First-principles data

Ti-substituted Pbca HfO$_{2}$ (antipolar orthorhombic), Ti/(all cations) = 6.25% (+2% biaxial strain relative to the polar phase's (111) plane, lowest-energy orientation for this phase, one Hf$_{30}$Ti$_{2}$O$_{64}$ SQS cell) was studied in r2SCAN+rVV10, where its volume per cation site equals 33.44 Å³ and its mean in-plane stress (positive if tensile) equals 8.8 GPa.
orthorhombic Pca2_1 ZrO$_{2}$ with Y and Ge on 6.25% and 3.12% of the cation sites and compensating V_O on 1.56% of the O sites (0 GPa, one Zr$_{29}$Y$_{2}$GeO$_{63}$ quasirandom supercell, lowest of the unconstrained ferroelectric switching paths found, 32 formula units) was studied in r2SCAN+rVV10, where its volume per cation site (at the transition state) equals 34.28 Å³ and its calculated band gap (at the transition state) equals 4.14 eV.
Within r2SCAN+rVV10, antipolar orthorhombic (Pbca) ZrO2 with Si on 6.25% of the cation sites and uncompensated vacancies on 3.12% of the O sites (stress-free, one quasi-random Zr30Si2O62 cell) is found to have a volume per cation site of 33.38 Å³.
wurtzite AlN with Sr on 12.5% of the cation sites and Ti on 12.5% of the cation sites (stress-free, one quasi-random Al36Sr6Ti6N48 cell) was studied in r2SCAN+rVV10, where its volume per cation site equals 23.25 Å³, its c/a ratio equals 1.582 and its mean internal parameter u equals 0.3847.